Computed values

Task: estimate the LDA result for a bilayer of MoSSe (Se-Mo-S from the bottom) on WSe2 in AbA AcA stacking (stacking listed bottom to top, anions in uppercase, layers strained to a common in-plane lattice constant) (remark: not checked against measurements).
Answer: relative energy with respect to AbA BaB stacking 73.40 meV per unit cell, perpendicular distance between facing atomic planes of neighbouring layers 3.765 Å and electrostatic potential offset between vacuum plateaus (top minus bottom) -727.0 mV